{"formula": "a-InGaZnO₄ (cooling rate 3 K/ps)", "case": "Zn atom (bonded to 5 O; 3.27 Å from the defect) at an O vacancy (charge 0; the missing O was bonded to 1 In, 1 Ga and 1 Zn; nearest metals In at 1.7 Å, Zn at 2.0 Å, Ga at 2.1 Å, Zn at 2.8 Å and Ga at 3.1 Å)", "xc": "LAK on r2SCAN geometries", "remark": "such values missed their lab check; a learned potential made the glass; it may ionize in a larger cell; the sign means little, as η is near 1", "C_Q(⁶⁷Zn) [MHz]": 24.3}